Formula, Symmetry, Theory, Remark, Highest Γ-point phonon frequency [cm⁻¹]
SnZnTi, No. 194, MACE-MPA-0 (machine-learned potential), without LO-TO splitting, 203